Task: estimate the HSE06 on r2SCAN geometries result for an O atom (bonded to 2 In and 1 Ga at 1.87 to 2.10 Å) in low-density a-InGaZnO4 model with ρ = 5.53 g·cm⁻³ (defect-free, melt-quenched sample 4) (remark: such values missed their lab check; a learned potential made the glass).
Answer: ¹⁷O C_Q 5.64 MHz